DFT results

## Ba2LaFe3O8 [P4/mmm]
r2SCAN+U results
per-atom electron population of the occupied Ba(5p) states: 5.9
centre of gravity of the occupied Ba 5p states with respect to the top of the valence band: -11.34 eV
per-atom electron population of the occupied La(5d) states: 1.2
centre of gravity of the occupied La 5d states with respect to the top of the valence band: -3.92 eV
per-atom electron population of the occupied La(4f) states: 0.2
centre of gravity of the occupied La 4f states with respect to the top of the valence band: -2.71 eV

## Ni2Au [Fd-3m]
r2SCAN results
absorptive part of the interband relative permittivity at 3 eV: 12
absorptive part of the interband relative permittivity at 5 eV: 4.8

## CsNa2Sb [#59]
r2SCAN+rVV10 results
average volume of cesium atoms by Bader partitioning: 48.5 Å3
average volume of sodium atoms by Bader partitioning: 12.9 Å3
average volume of antimony atoms by Bader partitioning: 77.8 Å3

## La3Ni3Si7 [Amm2]
r2SCAN results
DOS(E_F): 0.29 per eV per atom

## Bi5FeTi3O15 [#8]
r2SCAN+U results
calculated bandgap energy: 2.63 eV
lab value: Bi5FeTi3O15 (Aurivillius, Cmc21): optical gap 3.3 eV (298 K, direct allowed transition, approximate, polycrystalline film, optical)

## Rb2Sb4S7 [#2]
r2SCAN+rVV10 results
first-neighbor distance r(Sb–S): 2.43 angstrom
first-neighbor distance r(Rb–S): 3.21 angstrom

## Fe5Ir [#123]
r2SCAN results
average volume of iron atoms by Bader partitioning: 11.3 Å3
average volume of iridium atoms by Bader partitioning: 17.6 Å3

## K4Sc3RuO8 [R-3m]
r2SCAN results
m* of holes parallel to the (001) plane: 4.0 mₑ
hole effective mass along [001]: 29 mₑ